r2SCAN+SOC run on dilead trioxide (Pb₂O₃) (R3̄), hole-type charge carriers finished: thermopower S with 1e+18 carriers/cm³ at room temperature = 675 μV/K, thermopower S with 1e+19 carriers/cm³ at room temperature = 476 μV/K, thermopower S with 1e+20 carriers/cm³ at room temperature = 279 μV/K, thermopower S with 1e+21 carriers/cm³ at room temperature = 92 μV/K
r2SCAN meta-GGA run on AgZnVO₄ (I4̄) finished: hull distance = 19 meV per atom, cohesive energy (E_coh) = 4.70 eV/atom, calculated density = 4.48 g/cc
r2SCAN meta-GGA run on ErBi2O4I (P4/mmm), at 600 K finished: median phonon mean free path for heat conduction = 6.8 nm, median vg (heat carriers) = 1.9 km/s, median lifetime of heat-carrying phonons = 4.0 ps
r2SCAN+SOC run on Bi₄Ta₂O₁₁ (P1̄), hole-type charge carriers (remark: The holes are so heavy that they may hop rather than move in bands, which the calculation assumes) finished: thermopower S with 1e+18 carriers/cm³ at room temperature = 707 μV/K, thermopower S with 1e+19 carriers/cm³ at room temperature = 508 μV/K, thermopower S with 1e+20 carriers/cm³ at room temperature = 310 μV/K, thermopower S with 1e+21 carriers/cm³ at room temperature = 114 μV/K
r2SCAN meta-GGA run on strontium boroarsenate (SrBAsO₅) (P3₁21) (remark: has imaginary modes) finished: ion-clamped dielectric constant = 2.92, refractive index (RI) = 1.71, optical birefringence = 0.027, below-bandgap Fresnel reflectance = 0.068, αe = 9.29 Å³ per formula unit, highest polar longitudinal optical phonon frequency = 1161 1/cm
r2SCAN meta-GGA run on Sc₅Ge₄ (Pnma), at 300 K finished: ω at 50% κph accumulation = 61 1/cm, ω at 90% κph accumulation = 138 1/cm
r2SCAN meta-GGA run on Ruddlesden-Popper dibarium stannate (I4/mmm) finished: temperature coefficient of the conduction band edge at room temperature (fixed lattice) = -0.36 meV/K, CBM ZPR (fixed lattice) = -165 meV, CB edge energy shift ΔEc at room temperature excluding lattice expansion = -226 meV
r2SCAN meta-GGA run on Ba₃Fe₂O₅Te (P4/mmm) finished: F_vib including zero-point energy at 50 K = 43 meV per atom, F_vib including zero-point energy at 100 K = 40 meV per atom, F_vib including zero-point energy at 200 K = 24 meV per atom, F_vib including zero-point energy at 298 K = -1 meV per atom, F_vib including zero-point energy at 600 K = -119 meV per atom, F_vib including zero-point energy at 1000 K = -334 meV per atom
r2SCAN meta-GGA run on Sm₂O₂(CN₂) (P3̄m1) finished: specific heat cv at 298 K = 0.344 J/(g K)
r2SCAN+rVV10 run on AuAsS (Pca2₁), at 600 K finished: 3rd-order/2nd-order force ratio in percent for thermal displacements with classical statistics = 23, percent of heat-carrying phonon scattering due to four-phonon processes = 19, wave-like tunneling share of κL in percent = 1
r2SCAN meta-GGA run on Pb₂NbO₂(SeO₃)₂Cl (P2₁) (remark: signs depend on the cell's orientation) finished: d34 coefficient = 0.8 pC/N, d36 coefficient = 2.2 pC/N
PBEsol+U run on nickel tungsten oxide (NiWO₄) (P2/c) finished: highest polar longitudinal optical phonon frequency = 885 1/cm